When orthorhombic OsReO4 (Cmmm) is calculated with DFT (r2SCAN), the volume per atom is 10.9 Å3/atom. We ran DFT (PBE) on Er3Mg2 (I4/mmm) (no spin) and found that its G is 21 GPa and its elastic modulus (E) is 54 GPa. We ran r²SCAN+rVV10 on tetragonal K2WCl6 (I4/m) and found that its calculated VBM–CBM gap is 0.36 eV. We ran DFT (r2SCAN) on cubic BaCa (Fd-3m) and found that its enthalpy of formation is 0.01 eV per atom. We ran r²SCAN+rVV10 on CsLi2TaS4 (I-42m) and found that its crystal density is 3.67 g/cc and its cohesive energy per atom is 4.45 eV per atom. When rhombohedral Ba4Co2Fe2O11 (R-3m) is calculated with DFT (r2SCAN), the volume per atom is 14.2 Å3/atom. We ran DFT (r2SCAN) on trigonal Zr3Pd3Ga2Sb (P3m1) and found that its crystal density is 7.79 g/cc, its cohesive energy per atom is 4.94 eV per atom and its electronic DOS g(EF) is 0.87 per eV per atom. When RuI2F2 (Cmmm) is calculated with DFT (r2SCAN), the crystal density is 5.22 g/cc, the E_hull (compound itself excluded from the hull) is -39 meV/atom and the cohesive energy per atom is 3.18 eV per atom.